## amorphous InGaZnO4, O atom (bonded to 1 In, 2 Ga and 2 Zn; 3.98 Å from the defect) at interstitial H (charge +1; as a hydroxyl; nearest metals Ga at 2.3 Å, Zn at 2.6 Å, In at 2.8 Å, In at 2.9 Å and In at 3.0 Å)
HSE06 on r²SCAN geometries results
remark: such values missed their lab check; a learned potential made the glass; includes a lasting rearrangement of the glass
¹⁷O C_Q: 2.02 MHz

## a-In–Ga–Zn–O with cation ratio In:Ga:Zn = 4:2:3, O atom (bonded to 2 In and 2 Zn; 2.77 Å from the defect) at an O vacancy (charge 0; the missing O was bonded to 2 In and 1 Ga; nearest metals Ga at 1.4 Å, In at 1.8 Å, In at 2.3 Å, Zn at 2.7 Å and Zn at 3.4 Å)
r2SCAN results
remark: such values missed their lab check; a learned potential made the glass
¹⁷O C_Q: 2.25 MHz
electric field gradient asymmetry parameter: 0.82